non-crystalline InGaZnO$_4$ formed by cooling at 3 kelvin per picosecond, O atom (bonded to 1 Ga and 2 Zn; 3.70 Å from the defect) at an O vacancy holding one H (charge -1; as H on metal; the missing O was bonded to 1 In and 2 Ga; nearest metals Ga at 1.6 Å, In at 1.6 Å, Ga at 2.2 Å, In at 3.1 Å and Ga at 3.6 Å) by r2SCAN meta-GGA (remark: such values missed their lab check; a learned potential made the glass; metals trap two of the electrons, and in HSE06 such forms are almost never as stable as charge +1) => quadrupole coupling C_Q of ¹⁷O 5.05 MHz, field-gradient asymmetry η 0.30
methylated amorphous SiO$_2$ with 2.8 × 10¹⁴ Si-CH$_3$/cm² and 1.4 × 10¹⁴ OH/cm² (SiOCH model), reaction O-H* + SiMe3(NMe2) → O-SiMe3* + HNMe2 (SiMe3(NMe2) = (dimethylamino)trimethylsilane), surface cell area 1.45 nm² by rev-vdW-DF2//r2SCAN+rVV10 (remark: not checked against measurements; one patch of a glass that a learned potential made; the slab may have a lower form) => reaction energy (from the separated reactants to the adsorbed products) -1.33 eV, reaction energy (from the separated reactants to the separated products) -0.93 eV, desorption energy of the gaseous product 0.40 eV